First-principles data

According to DD-PBE0 on HSE06 geometries, the (Al_{Hf} + Cu_{i}) complex in baddeleyite-type hafnium(IV) oxide (charge +3, spin 1/2, about C1 symmetry, nucleus: Cu with 5 O at 1.80 to 2.36 Å, 1 Al at 2.53 Å and 1 Hf at 2.68 Å, part of the defect, 3.24 Å from the atom with the most spin) (remark: transition-metal guests' couplings missed their lab check) has a ⁶³Cu isotropic hyperfine constant of -1.48 MHz and a ⁶³Cu anisotropic hyperfine constant b (A∥ = a + 2b) of -1.67 MHz. According to HSE06, the Cu_{Y} defect in cubic yttrium sesquioxide (charge +2, spin 1, on the Y site with 6 O at a mean 2.28 Å, about C1 symmetry, nucleus: Cu with 4 O at 1.85 to 1.90 Å, part of the defect, 3.05 Å from the atom with the most spin) (remark: transition-metal guests' couplings missed their lab check; a lower, rearranged state exists) has a ⁶³Cu isotropic hyperfine constant of -5.92 MHz and a ⁶³Cu anisotropic hyperfine constant b (A∥ = a + 2b) of 3.51 MHz. According to r2SCAN on HSE06 geometries, the Cu_{Ge} defect in tetragonal germanium(IV) oxide (charge +1, spin 2, about C2v symmetry, nucleus: Cu with 6 O at 1.90 to 1.98 Å, part of the defect and with the most spin) (remark: transition-metal guests' couplings missed their lab check; not a gapped ground state in this method; much of the isotropic part may be the PAW potential's error; the orbital term is left out, and may be large) has a ⁶³Cu isotropic hyperfine constant of -136 MHz.